Simulation summary

DFT-r2SCAN predicts that an In atom (bonded to 5 O; 2.84 Å from the defect) at an O vacancy holding two H (charge +2; as one H on metal and a hydroxyl; the missing O was bonded to 3 In and 1 Ga; nearest metals Ga at 1.9 Å, In at 2.3 Å, In at 2.4 Å, In at 2.6 Å and In at 3.5 Å) in amorphous InGaZnO4 of low density (5.53 g/cm³) (remark: not checked against measurements; a learned potential made the glass; includes a lasting rearrangement of the glass; without the cell's charged background, about 0.2 eV higher per unit of positive charge; with the core hole its sign may differ) has an In 1s XPS binding energy shift (initial-state approximation) referenced to the mean of all In sites in the defect-free film of 0.22 eV and a change in the atom's initial-state In 1s binding energy on introducing the defect of 0.24 eV.
DFT-r2SCAN gives an In atom (bonded to 6 O; 3.85 Å from the defect) at an O vacancy holding one H (charge +1; as H on metal; the missing O was bonded to 3 In; nearest metals In at 2.1 Å, In at 2.3 Å, In at 3.1 Å, In at 3.7 Å and In at 3.9 Å) in amorphous In2O3 (remark: not checked against measurements; a learned potential made the glass; includes a lasting rearrangement of the glass; without the cell's charged background, about 0.2 eV higher per unit of positive charge; with the core hole its sign may differ) an In 1s XPS binding energy shift (initial-state approximation) referenced to the mean of all In sites in the defect-free film of -0.16 eV and a change in the atom's initial-state In 1s binding energy on introducing the defect of 0.14 eV.
DFT-r2SCAN gives an In atom (with a share of the trapped electrons; neighbours O at 2.18, 2.20, 2.22 and 2.23 Å; nearest metal In at 3.09 Å; 2.04 Å from the defect) at an O vacancy (charge 0; the missing O was bonded to 3 In and 1 Zn; nearest metals In at 1.8 Å, In at 2.0 Å, Zn at 2.1 Å, In at 2.6 Å and Ga at 3.3 Å) in In-Ga-Zn oxide (amorphous, 2:1:1 metal atomic ratio) (remark: not checked against measurements; a learned potential made the glass; with the core hole its sign may differ) an In 1s XPS binding energy shift (initial-state approximation) referenced to the mean of all In sites in the defect-free film of 0.56 eV and a change in the atom's initial-state In 1s binding energy on introducing the defect of 0.20 eV.
DFT-r2SCAN gives an In atom (bonded to 6 O; 3.92 Å from the defect) at an O vacancy (charge +2; the missing O was bonded to 3 In; nearest metals In at 2.2 Å, In at 2.2 Å, In at 2.8 Å, In at 3.3 Å and In at 3.6 Å) in a-InZnO (In:Zn = 2:1) (remark: not checked against measurements; a learned potential made the glass; includes a lasting rearrangement of the glass; without the cell's charged background, about 0.2 eV higher per unit of positive charge; with the core hole its sign may differ) an In 1s XPS binding energy shift (initial-state approximation) referenced to the mean of all In sites in the defect-free film of 0.00 eV and a change in the atom's initial-state In 1s binding energy on introducing the defect of 0.31 eV.